Computed values

r²SCAN run on N3I (P21/m) finished: ΔE_f = 0.77 eV per atom
r²SCAN run on Cu1 Ga1 O3 (#148) finished: ΔE_f = -1.28 eV per atom
r2SCAN+rVV10 run on F4 O4 P2 Sr1 (#125) finished: ΔE_f = -2.96 eV per atom
r²SCAN run on Ba1 Os2 P2 (#139) finished: ΔE_f = -0.81 eV per atom
HSE06 run on F6 Rb2 Si1 (#164) finished: ΔE_f = -3.28 eV per atom [experiment: F6 Rb2 Si1 (Fm-3m): formation enthalpy = -678.4 kcal/mol (298 K)]
r²SCAN run on AgBiCr2O6 (Imm2) finished: ΔE_f = -1.60 eV per atom
PBE run on N4 Si2 Ta1 (#194) finished: ΔE_f = -0.98 eV per atom
r2SCAN+U run on Cd1 F6 Fe1 Rb2 (#71) finished: ΔE_f = -2.75 eV per atom